Calculated properties

| Formula | Symmetry | System | Theory | Result |
|---|---|---|---|---|
| LuPd3 | Pm-3m | Ti substituting for Lu, 25% Ti | DFT-PBEsol | unit-cell edge length a 3.980 Å; avg. dopant–NN distance (12 neighbors) 2.763 Å; change in cell volume per atom -2.839 % |
| Ta2NbC3 | I4/mmm | N substituting for C (next to 4 Nb and 2 Ta), 1 in 15 | DFT-PBE | unit-cell edge length a 3.165 Å; unit-cell parameter c 13.44 Å; avg. dopant–NN distance (6 neighbors) 2.279 Å; change in cell volume per atom -0.217 % |
| KCrAs₂S₇ | C2 | Te_S defect (site 1 of 4), 1 of 21 replaced | DFT-PBEsol | unit-cell edge length a 9.026 Å; b-axis length 9.652 Å; unit-cell parameter c 6.537 Å; avg. dopant–NN distance (2 neighbors) 2.644 Å; change in cell volume per atom 3.081 % |
| Si₄C₃Ge | I-42m | B_C defect (site 1 of 2), 1 of 12 replaced | DFT-PBE | unit-cell edge length a 4.706 Å; unit-cell parameter c 9.378 Å; avg. dopant–NN distance (4 neighbors) 2.023 Å; change in cell volume per atom 1.030 % |
| TaS₂ | - | Se_S defect in a sheet, 1 of 24 replaced | DFT-PBEsol | unit-cell edge length a 3.332 Å; vertical distance between the top and bottom atoms 3.279 Å; avg. dopant–NN distance (3 neighbors) 2.589 Å; relative variation of the area per atom 0.227 % |
| MgCdZnO3 | Cm | Ni substituting for Zn, 1 in 6 | DFT-PBEsol | unit-cell edge length a 11.08 Å; b-axis length 3.350 Å; unit-cell parameter c 4.669 Å; avg. dopant–NN distance (4 neighbors) 1.946 Å; change in cell volume per atom -0.261 % |
| ZrPtSe4 | P-3m1 | Sb substituting for Pt, 1 in 4 | PBE+D3(BJ) | unit-cell edge length a 3.733 Å; unit-cell parameter c 11.28 Å; avg. dopant–NN distance (6 neighbors) 2.694 Å; change in cell volume per atom 2.080 % |
| AlGaAs₂ | I-4m2 | Sn_Al defect, 1 of 8 replaced | DFT-PBE | unit-cell edge length a 8.210 Å; unit-cell parameter c 11.57 Å; avg. dopant–NN distance (4 neighbors) 2.667 Å; change in cell volume per atom 2.449 % |
| Cu3AgI4 | P-43m | - | DFT-PBEsol | unit-cell edge length a 6.058 Å |
| zinc-blende GaBi | - | - | DFT-PBEsol | unit-cell edge length a 6.327 Å; density ρ 7.309 g/cc; average nearest-neighbour interatomic distance 2.740 Å; shortest interatomic contact 2.740 Å |
| SnSi2Ge3 | P3m1 | B substituting for Si (site 2 of 4), 1 in 12 | DFT-PBE | unit-cell edge length a 4.032 Å; unit-cell parameter c 20.30 Å; avg. dopant–NN distance (4 neighbors) 2.181 Å; change in cell volume per atom -2.785 % |
| CdZnTe₂ | P-4m2 | In_Zn defect, -2% equibiaxial strain parallel to (001), In doping level 25% | DFT-PBE | unit-cell edge length a 4.419 Å; unit-cell parameter c 6.829 Å; avg. dopant–NN distance (4 neighbors) 2.886 Å; change in cell volume per atom 3.588 % |